Task: estimate the DFT-HSE06 result for K2Ti(AsO4)2 in P-3.
Answer: formation energy -1.97 eV per atom

Q: What does Boltzmann equation in r2SCAN+U give for MnTaO4 in P-1?
A: The share of the lattice thermal conductivity that is tunnelling between modes at 300 K by the Boltzmann equation in r2SCAN+U is 4.29 % and the mean width of the phonons, as a share of their frequency, at 300 K by the Boltzmann equation in r2SCAN+U is 1.56 %.

Q: What does r2SCAN's bands fitted to HSE06's (with spin-orbit coupling) give for Cd2Zn2TeS3 in #5?
A: The band gap of the bands used, in HSE06 with spin-orbit coupling is 2.07 eV.

Task: estimate the a fit to the RPA's screening (on r2SCAN's bands) result for Sb2AsS2 in #12.
Answer: inverse range of the screening 1.27 Å⁻¹